First-principles data

We ran r2SCAN meta-GGA on LaNiGa6 (P4/mmm) and found that its density of states at the Fermi level is 0.25 per eV per atom. We ran r²SCAN+rVV10 on InP2S6 (R3) and found that its density of states at the Fermi level is 0.57 per eV per atom. When Mg2Rh2Zn (P4/mbm) is calculated with r2SCAN meta-GGA, the density of states at the Fermi level is 0.37 per eV per atom. When YScS$_{2}$ (R$\bar{3}$m) is calculated with r2SCAN meta-GGA, the density of states at the Fermi level is 0.49 per eV per atom.